First-principles data

[r2SCAN meta-GGA] In11Se16 (space group P-4m2): atomic volume = 27.6 Å³ per atom
[rev-vdW-DF2] calcite-type nitrate of soda: magnetic moment = 0.00 μB per atom
[HSE06, without spin-orbit coupling] samarium sesquisulfide (space group Pnma) (remark: 4f levels left out): calculated photodiode band gap = 1.36 eV
[Boltzmann equation in PET-OMat, on a structure that the potential relaxed and DFT didn't] alpha-manganese(II) molybdate, temperature: 300: mean frequency-normalised phonon linewidth at 300 K from MLIP-based Boltzmann transport = 8.16 %
[strained cells' levels (r2SCAN, without spin-orbit coupling)] AgInS2 (space group Pna21), temperature: 600, bands: hse06, carriers: electrons, doping: 19: electron DP constant = 4.1 eV
[HSE06 hybrid DFT] La2GeCl2 (space group P-3m1): calculated Eg = 0.78 eV
[r2SCAN's bands fitted to HSE06's (with spin-orbit coupling)] BaSiP2 (space group I-42d), temperature: 600, bands: hse06, carriers: holes, doping: 19: E_CBM − E_VBM of the bands used (HSE06+SOC) = 1.51 eV
[derived from displacements and Berry phases for the dielectric response (r2SCAN)] Zn3Mn9O16 (space group P-4m2): frequency of the softest polar mode = 125 cm⁻¹